Simulation summary

HSE06 gives a N-site vacancy paired with Ga substituting for Al (V_N–Ga_Al) in w-aluminium nitride (charge 0, spin 1/2, about C1 symmetry, nucleus: N with 4 Al at 1.88 to 1.90 Å, 4.79 Å from the atom with the most spin) a ¹⁴N isotropic hyperfine coupling constant of 16.9 MHz, a nitrogen-14 anisotropic hyperfine parameter (A∥ − a)/2 of 1.75 MHz, an e²Qq/h (¹⁴N) of -0.12 MHz, a ηQ of 0.15, a net spin within the atom's Voronoi cell of 0.042 electrons and a PAW-sphere s spin population of the atom of 0.006 electrons.
r2SCAN on HSE06 geometries gives Nb substituting for Ga (Nb_Ga) in wurtzite gallium mononitride (charge 0, spin 1, about C3v symmetry, nucleus: N with 4 Ga at 1.94 to 1.95 Å, 4.44 Å from the atom with the most spin, mean of 6 alike) (remark: in a test radical the isotropic part was over 25% off the all-electron value) a ¹⁴N isotropic hyperfine coupling constant of 1.00 MHz and a nitrogen-14 anisotropic hyperfine parameter (A∥ − a)/2 of 0.10 MHz.
HSE06 predicts that Mg on B's site next to a vacancy of N in h-BN in P63/mmc (at the measured lattice, charge +1, spin 1/2, about Cs symmetry, nucleus: N with 3 B at 1.46 to 1.49 Å, 2.5 Å from the atom with the most spin, mean of 2 alike) has a ¹⁴N isotropic hyperfine coupling constant of 1.98 MHz, a nitrogen-14 anisotropic hyperfine parameter (A∥ − a)/2 of 0.48 MHz, an e²Qq/h (¹⁴N) of 0.77 MHz, a ηQ of 0.40, a net spin within the atom's Voronoi cell of 0.007 electrons and a PAW-sphere s spin population of the atom of 0.001 electrons.